Simulation summary

Ti(CH3)Br3* → TiBr3* + CH3* reaction on aluminum-terminated γ-TiAl(110) | rev-vdW-DF2 | Ti-C distance in the transition state (breaking bond): 3.69 Å | magnitude of the transition state's imaginary frequency (rigid slab): 60 cm-1 | net Bader charge on the adsorbate in the transition state: -1.70 e | zero-point correction to the forward barrier: -0.05 eV
CH3CH(CH2)CH3 transfer from adsorbed Ti(CH3CH(CH2)CH3)Cl3 to the Al-terminated Al3Ti(110) surface to leave adsorbed TiCl3 | rev-vdW-DF2 | Ti-C distance in the transition state (breaking bond): 3.77 Å | magnitude of the transition state's imaginary frequency (rigid slab): 66 cm-1 | net Bader charge on the adsorbate in the transition state: -1.90 e | zero-point correction to the forward barrier: -0.06 eV